{"formula": "orthorhombic SmV₂O₆(IO₃)", "sg": "Pbcm, No. 57", "xc": "r2SCAN shifted to the HSE06 gap", "refractive index at long wavelengths": 2.10, "electronic permittivity": 4.42, "refractive index at 589 nm": 2.17, "birefringence at long wavelengths": 0.080, "birefringence at 589 nm": 0.082, "Abbe number": 22}
{"formula": "Ca2AgIn5", "sg": "I4/mmm", "xc": "r2SCAN", "plasma frequency [eV]": 5.93, "rms Fermi velocity [×10⁵ m/s]": 8.35, "resistivity times mean free path [×10⁻¹⁶ Ω m²]": 12.6, "lowest plasma frequency [eV]": 5.54, "highest plasma frequency [eV]": 6.12, "resistivity times mean free path along best axis [×10⁻¹⁶ Ω m²]": 11.9}
{"formula": "orthorhombic TaVB₃", "sg": "Cmcm, No. 63", "xc": "r2SCAN", "colour CIELAB (L*)": 80, "colour CIELAB (a*)": 0.00, "colour CIELAB (b*)": 6, "colour CIELAB (C*)": 6}
{"formula": "trigonal SnV₂O₆", "sg": "P3̄1m, No. 162", "xc": "r2SCAN", "volume [Å³/atom]": 10.4}
{"formula": "rhombohedral sumanene", "sg": "R3c, No. 161", "xc": "r2SCAN+rVV10", "mean electron effective mass [m_e]": 4.00}
{"formula": "monoclinic Ag₃Au₄Ga₂", "sg": "C2/m, No. 12", "xc": "r2SCAN", "permittivity at 633 nm (ε1)": -19, "permittivity at 633 nm (ε2)": 10}
{"formula": "Y2SnAs", "sg": "Cmcm", "xc": "r2SCAN+rVV10", "mean Bader charge (Y) [e]": 1.67, "mean Bader charge (Sn) [e]": -1.43, "mean Bader charge (As) [e]": -1.92}
{"formula": "tetragonal TiNbGe", "sg": "P4/nmm, No. 129", "xc": "r2SCAN", "nearest neighbours (Ti–Ti) [Å]": 2.59, "nearest neighbours (Ti–Ge) [Å]": 2.67, "nearest neighbours (Nb–Ge) [Å]": 2.70}
{"formula": "half-Heusler DyPtSb", "xc": "r2SCAN", "elastic constant (C11) [GPa]": 181, "elastic constant (C12) [GPa]": 74.9, "elastic constant (C44) [GPa]": 54.7}
{"formula": "tetragonal Co₃RuIr₄", "sg": "P4/mmm, No. 123", "xc": "r2SCAN", "states at the Fermi level per eV per atom of its element (Co 3d)": 1.19, "states at the Fermi level per eV per atom of its element (Ru 4d)": 0.90, "states at the Fermi level per eV per atom of its element (Ir 5d)": 0.78}
{"formula": "tetragonal Ti₆InGa₂", "sg": "P4₂/mnm, No. 136", "xc": "r2SCAN", "volume [Å³/atom]": 17.1}
{"formula": "monoclinic Na₄Fe₂O₅", "sg": "P2₁/c, No. 14", "xc": "r2SCAN+U shifted to the HSE06 gap", "onset of direct absorption at 1 per μm [eV]": 4.11, "computed onset above band gap [eV]": 0.40, "onset of direct absorption at 10 per μm [eV]": 4.41, "direct absorption at 589 nm [per μm]": 0.00, "efficiency of an ideal solar cell 0.5 μm thick by direct absorption [%]": 0.0}